| Compound | System | Theory | Remark | Result |
|---|---|---|---|---|
| a-SiO2 (4.1 OH/nm²) | O atom (in C7H9O2Si; bonded to C and Si) of the adsorbed product of the step O-SiPh(OMe)2* + H2O → O-SiPh(OH)(OMe)* + MeOH (earlier: SiPh(OMe)3 binds at O-H and loses OMe as MeOH), coverage 0.69 × 10¹⁴ cm⁻² | r²SCAN+rVV10 | one small patch, and a learned potential made the glass; the surface is metastable, as it has a lower form; the product may have lower forms | bond length O-C 1.43 Å; bond length O-Si 1.62 Å; height above the adsorbate-free surface's top heavy atom 2.0 Å |
| hydroxylated monoclinic HfO2(-111), with 2.3 terminal OH and 2.3 bridging OH per nm² | O atom (in C2F3O2; bonded to C, and to Hf of the surface; one of 2 alike) of the adsorbed product of the step OH* + CF3COOH → O2CCF3* + H2O, coverage 0.76 per nm² | r²SCAN+rVV10 | the product may have lower forms | bond length O-C 1.26 Å; bond length O-Hf (to the surface) 2.19 Å; height above the adsorbate-free surface's top heavy atom 0.1 Å |
| 4H-SiC | C antisite on the Si site neighboring an O interstitial, 4H, q = 0, C1 defect symmetry | PBEsol at r²SCAN's lattice | - | bond length O-C (at the defect) 1.410 Å; bond length C-C (the shortest at the defect) 1.554 Å |
| clean α-Al2O3(0001) | O atom (in C3H5O2; bonded to C, and to Al of the surface) of reacted EtCOOH (split into C3H5O2 (on Al) and H (on O)), coverage 0.73 × 10¹⁴ cm⁻² | r²SCAN+rVV10 | other products may be lower | bond length O-C 1.30 Å; bond length O-Al (to the surface) 1.79 Å; height above the adsorbate-free surface's top heavy atom 2.2 Å |
| clean β-Si3N4(0001) slab | O atom (in CH3O; bonded to C, and to Si of the surface) of reacted MeOH (split into CH3O (on Si) and H (on N)), coverage 0.67 × 10¹⁴ cm⁻² | r²SCAN+rVV10 | the surface is metastable, as it has a lower form; other products may be lower | bond length O-C 1.42 Å; bond length O-Si (to the surface) 1.60 Å; height above the adsorbate-free surface's top heavy atom 1.2 Å |
| bare Ir(111) surface | O atom (bonded to C and Si; one of 2 alike) of intact adsorbed Si(OEt)4, coverage 0.98 × 10¹⁴ cm⁻² | r²SCAN+rVV10 | - | bond length O-C 1.43 Å; bond length O-Si 1.62 Å; height above the adsorbate-free surface's top heavy atom 4.2 Å |
| bare Mo(110) | O atom (in C5H13O2Si; bonded to C and Si, and to 2 Mo of the surface) of reacted Si(nPr)(OMe)3 (split into C5H13O2Si (on Mo) and CH3O (on Mo)), coverage 0.65 per nm² | r²SCAN+rVV10 | other products may be lower | bond length O-C 1.45 Å; bond length O-Si 1.79 Å; shortest bond length O-Mo (to the surface) 2.27 Å; longest bond length O-Mo (to the surface) 2.42 Å; height above the adsorbate-free surface's top heavy atom 1.9 Å |
| Si(100)-(2×1) with one OH and one H coadsorbed on each dimer in a non-alternating arrangement along the row | O atom (in a molecule with no bond to the surface; bonded to C; accepting an H bond from O) of intact adsorbed HCOOH, coverage 0.85 × 10¹⁴ cm⁻² | r²SCAN+rVV10 | at best metastable, as a reacted form is lower | bond length O-C 1.22 Å; hydrogen-bond length from H to its acceptor (accepted from O) 1.77 Å; height above the adsorbate-free surface's top heavy atom 0.2 Å |